Simulation summary

an O vacancy with added 2 H near the interface of amorphous La2O3 on amorphous SiO2 (0.5 Å into the amorphous La2O3 from interface 1) was studied in HSE06 (remark: one site in one model; a metastable level; its depth differs with its charge; this method missed its lab check), where its E$_t$ − E$_v$ (+1/0), a-La$_2$O$_3$ equals 2.28 eV.